Formula	Symmetry	System	Method	Remark	DOS within ~0.4 eV of E_F [states/eV per atom]
VTi₂Zr₂N₅	R3̄m	sodium-for-zirconium substitution, 1 in every 8 substituted	OFR2	doubtful: the cells may differ in a second way, such as a distortion that only some of them made, so their differences needn't come from the stated change	0.431